crystal  space group  case  theory  remark  fluorine adsorption energy calculated with the r²SCAN functional [eV]
Ti3TaN4  Pm-3m  (100) surface  r²SCAN  -  -2.17
(1 1 1) Ga2Fe6B surface  Fm-3m  slab: large  r²SCAN  -  -1.083
ordered Hf0.8Ti0.2C  I4/m  -  r²SCAN  -  -0.992
ZrCoSi  Pnma  (101) surface  r²SCAN  -  -2.29
(1 1 2) CuZr2Si2 surface  C2/m  slab: large  r²SCAN  -  -2.325
(0001) anti-CdI2-type Ta2C surface  -  -  r²SCAN  -  -2.068
Cu3Nb2O8  P-1  (001) surface, slab: large  r²SCAN  -  0.717
(2-1-11) Hf6N surface  P-31m  -  r²SCAN  -  -3.101
Ti3GeN  Cmcm  (010) surface, slab: large  r²SCAN  -  -2.811
(0001) TaScC surface  P-3m1  -  r²SCAN  -  -3.607
(0 0 1) PdWTi2 surface  Fm-3m  slab: large  r²SCAN  -  -2.407
(0 0 1) Hf4MgN5 surface  I4/m  -  r²SCAN  -  -2.77
(10-10) Ti2SiN surface  P6_3/mmc  -  r²SCAN  -  -1.883
W5Nb2Ta5  C2/m  -  r²SCAN  -  -1.864
(10-10) W4Zr9B surface  P6_3/mmc  -  r²SCAN  -  -3.143
TaRh2Pd  I4/mmm  (112) surface, slab: large  r²SCAN  -  -1.639
(1 1 1) Cu3Ge surface  Pm-3m  -  r²SCAN  -  -0.313
(1 1 1) Al2CoTa3C surface  Fd-3m  -  r²SCAN  -  -2.246
(0 1 0) CoTaB2 surface  Pnma  slab: large  r²SCAN  -  -1.95
(1 1 1) Cu3Ti3O surface  Fd-3m  -  r²SCAN  -  -2.908
(0 1 0) InCoHf surface  Cmcm  -  r²SCAN  -  -1.469
TbFe2Al  P-3m1  (10-10) surface  r²SCAN  -  -2.928
TiZr2N  Immm  -  r²SCAN  −3.09 eV on another face  -2.742
(1 1 1) Ir2Zr3Ho surface  Fd-3m  slab: large  r²SCAN  -  -3.123
(1 1 0) NbRuSr2O6 surface  I4/m  -  r²SCAN  -  -1.62
(0 1 0) AlFeHf surface  Amm2  slab: large  r²SCAN  -  -2.478
(0 1 1) Co11TiSm surface  Imm2  -  r²SCAN  -  -2.131
(0001) phi-Al10Mn3 surface  -  -  r²SCAN  -  -2.121
Ti5Cu3  P4/mmm  (001) surface  r²SCAN  -  -2.359
(10-11) Al2SrGe2 surface  P-3m1  -  r²SCAN  -  -1.703
Na3SrTa4O12  Amm2  (001) surface  r²SCAN  -  -2.846
(3 1 0) Ti4LiN4 surface  I4/m  -  r²SCAN  -  -3.005